First-principles data

We ran PBE on SrSnN₂ in No. 166 and found that its ΔHf is -0.22 eV atom⁻¹. When VOF in No. 31 is calculated with r2SCAN, the ΔHf is -2.97 eV atom⁻¹. We ran PBE on NpOs₂ in No. 227 and found that its density is 19.17 g/cm3, its E_compound − E_competing phases is 33 meV atom⁻¹, its cohesive energy is 7.30 eV atom⁻¹ and its density of states at the Fermi energy is 0.80 per eV per atom. We ran r2SCAN+rVV10 on BaTh₂O₂N₂ in No. 166 and found that its density is 9.02 g/cm3, its E_compound − E_competing phases is 28 meV atom⁻¹ and its cohesive energy is 6.96 eV atom⁻¹. When La₂NiCrO₆ in No. 14 is calculated with r2SCAN, the total magnetic moment per atom is 0.40 Bohr magnetons per atom. When GdAgTiO₄ in No. 62 is calculated with r2SCAN+U, the density is 5.93 g/cm3 and the E_compound − E_competing phases is 99 meV atom⁻¹. When TiMo4B15 in R3m is calculated with PBE, the volume is 8.4 Å³/atom. We ran r2SCAN on MgMnHg₂ in No. 225 and found that its total magnetic moment per atom is 1.02 Bohr magnetons per atom. We ran PBE on L21 ScPt₂Sn and found that its total magnetic moment per atom is 0.00 Bohr magnetons per atom. We ran PBE0 on AcNbO4 in I41/a and found that its computed Eg is 6.91 eV. We ran r2SCAN on TiCoGe in No. 189 and found that its ΔHf is -0.57 eV atom⁻¹. We ran r2SCAN+rVV10 on SrS₂ in No. 140 and found that its density is 3.55 g/cm3, its E_compound − E_competing phases is 4 meV atom⁻¹ and its cohesive energy is 4.35 eV atom⁻¹. When Pr₆Fe₁₃Pd in No. 140 is calculated with r2SCAN (remark: 4f moments left out), the maximum on-site magnetic moment is 2.90 μB, the magnetization is 0.00 T, the absolute value of the spin polarization at EF is 0.0 % and the min(E_non-FM) − EFM is -5 meV per magnetic atom. When Li₄CaPb₂ in No. 166 (non-spin-polarized) is calculated with r2SCAN, the ΔHf is -0.43 eV atom⁻¹. When CsScSi₂O₅(OH)₂ in No. 4 is calculated with r2SCAN, the r2SCAN electronic dielectric constant is 2.76. When Ti2Nb3Al15 in Immm is calculated with r2SCAN, the density is 4.11 g/cm3, the E_compound − E_competing phases is 5 meV atom⁻¹, the cohesive energy is 4.59 eV atom⁻¹ and the density of states at the Fermi energy is 0.31 per eV per atom. We ran PBE on Y₂MnRh₃ in No. 166 and found that its computed Eg is 0.00 eV. We ran PBE on Ni₉As in No. 83 and found that its maximum on-site magnetic moment is 0.56 μB, its magnetization is 0.37 T, its absolute value of the spin polarization at EF is 64 % and its min(E_non-FM) − EFM is 12 meV per magnetic atom. When Y₅Rh₃ in No. 193 is calculated with PBE, the volume is 23.5 Å³/atom. When Fr₂PdBr₂Cl₂ in No. 64 is calculated with r2SCAN+rVV10, the density is 5.35 g/cm3 and the E_compound − E_competing phases is 5 meV atom⁻¹. We ran r2SCAN on NaLiBeF₄ in No. 164 and found that its computed lowest direct bandgap is 8.14 eV. We ran r2SCAN+rVV10 on chalcopyrite AgFeSe₂ in No. 122 and found that its computed lowest direct bandgap is 0.94 eV. When AgAuBr₄ in No. 14 is calculated with HSE06 with spin-orbit coupling, the Eg,dir − Eg (HSE06+SOC) is 0.17 eV and the Eg(HSE06) − Eg(HSE06+SOC) is -0.02 eV. We ran r2SCAN+D3 on Hg₃Cl₂ in No. 139 and found that its volume is 32.3 Å³/atom.